Compound, Space group, Case, Method, Remark, Electron affinity χ [eV], measured
BaHgO2 (barium mercury oxide), "R-3m, No. 166", "(11-20)-oriented surface, slab thickness = 8.4 Å", PBE+D3(BJ), -, 2.1, -
InGaO3 (indium gallium oxide), "R3c, No. 161", "(11-20)-oriented surface, slab thickness = 7.9 Å", DFT (PBEsol), -, 5.5, -
wurtzite aluminum nitride, -, "(10-10)-oriented surface, slab thickness = 10.8 Å", DFT (PBE), -, 3.0, AlN (P63mc): electron affinity 1.9 eV
ordered Li2Si0.5Ge0.5O3, "Cm, No. 8", "(0 1 0)-oriented surface, slab thickness = 14.2 Å", WC, -, 1.8, -
indium arsenide, -, "(110) thin film, film thickness ~9 Å", HSEsol, -, 3.9, -
AlAs2In2Sb, "Imm2, No. 44", "(1 0 0)-oriented surface, slab thickness = 6.5 Å", DFT (PBE), -, 4.5, -
FLi4N, "I41/a, No. 88", "(0 0 1)-oriented surface, slab thickness = 4.9 Å", LAK, -, 1.8, -
ordered CdS0.5Se0.5, "R-3m, No. 166", "(11-20)-oriented surface, slab thickness = 3.9 Å", DFT (PBE), -, 4.2, -
ZrSnS4 (zirconium tin sulfide), "P2/m, No. 10", "2D slab, 2-layer", rev-vdW-DF2, -, 6.8, -
ordered Ga0.6Al0.4P0.4As0.6, "Imm2, No. 44", "(1 0 0)-oriented surface, slab thickness = 6.0 Å", HSE06@PBE, -, 4.7, -
platinum ditelluride, -, "substitutional P impurity at the Te site in a sheet, 4.17% P-doped", DFT (PBE), -, 4.5, -
zirconium disulfide, -, 2D slab, DFT (PBE), -, 5.2, -
indium phosphide, -, "(110) thin film, thickness of about 8 Å, with substitution of the outermost P by Sb", BLYP, -, 3.2, -
Sc2InY2N5, Immm, "(010) surface, 9.3 Å film", DFT-LDA, -, 3.4, -
GaIn5Se5Te, -, 2D slab, PBE+rVV10L, doubtful, 4.2, -
InGaAlAs3, P3m1, "(11-20) surface, 8.2 Å film", r2SCAN meta-GGA, -, 4.0, -
CdO, F-43m, "(110) surface, 7.1 Å film", HSE06 hybrid DFT, -, 4.8, -
zinc-blende AlP, F-43m, "(110) surface, 9.6 Å film", PBE+D3, -, 4.5, -
C3PbSi2, "Imm2, No. 44", "(1 0 0)-oriented surface, slab thickness = 8.2 Å", HSE06 hybrid DFT, "doubtful: the step to a band edge, which was taken from another method's bands, may not hold here", 4.8, -
HfSSe, "P3m1, No. 156", "2D slab, 3-layer", HSE06 hybrid DFT, doubtful, 4.8, -
InGaTe2, -, sheet, DFT (PBE), doubtful, 3.8, -
hexagonal germanium dioxide, -, "(0001)-oriented surface, slab thickness = 5.7 Å", PBEsol+SOC, -, 6.1, -
ordered CdS0.2Se0.8, "Imm2, No. 44", "(1 0 0)-oriented surface, slab thickness = 6.5 Å", DFT (PBE), -, 4.2, -
AsGa3Sb2, "Cmc21, No. 36", "(1 1 0)-oriented surface, slab thickness = 12.4 Å", DFT (PBEsol), -, 3.9, -
WZ aluminum arsenide, -, "(10-10)-oriented surface, slab thickness = 7.0 Å", PBE+D3(BJ), -, 3.8, AlAs (F-43m): electron affinity 3.5 eV (approximate value)
BInP2, "R3m, No. 160", "(11-20)-oriented surface, slab thickness = 5.5 Å", DFT (PBEsol), -, 4.2, -
bulk Janus 3R-MoSSe, -, "2D slab, 2-layer", PBE+D3(BJ), doubtful, 4.8, -
Si2AsP, -, sheet, DFT (PBE), doubtful, 3.9, -
CdI2-type tin diselenide, -, "2D slab, 2-layer", PBEsol+D3(BJ)+SOC, -, 5.3, SnSe2 (P-3m1): electron affinity 5.18 eV (n-type)
BGaP2, "P3m1, No. 156", "(11-20)-oriented surface, slab thickness = 7.0 Å", PBE+D4, -, 4.2, -
ordered HgS0.2Se0.8, "R3m, No. 160", "(11-20)-oriented surface, slab thickness = 8.6 Å", WC, -, 4.8, -
BiPb3Sb5Te12, -, 2D slab, DFT (PBE), -, 4.4, -